DFT results

Within DD-PBE0 on HSE06 geometries, Ca on Ga's site next to Fe on Ga's site in wurtzite GaN (space group P63mc) (charge 0, spin 2, about Cs symmetry, nucleus: Fe with 4 N at 1.82 to 1.95 Å, part of the defect and with the most spin) (remark: transition-metal guests' couplings missed their lab check; the orbital term is left out, and may be large) is found to have a ⁵⁷Fe isotropic HFC constant of -13.3 MHz and an iron-57 axial hyperfine constant (A∥ − A$_{iso}$)/2 of -1.65 MHz.